First-principles data

amorphous InGaZnO4 (a-InGaZnO4), Ga atom (bonded to 4 O; 2.83 Å from the defect) at interstitial H (charge -1; as H on metal; nearest metals Zn at 1.8 Å, In at 2.0 Å, Ga at 2.8 Å, Ga at 3.1 Å and In at 3.2 Å)
functional: LAK on r2SCAN geometries
remark: such values missed their lab check; a learned potential made the glass; usually not the lowest form at this charge; the sign means little, as η is near 1
⁷¹Ga quadrupolar coupling constant C_Q: -14.0 MHz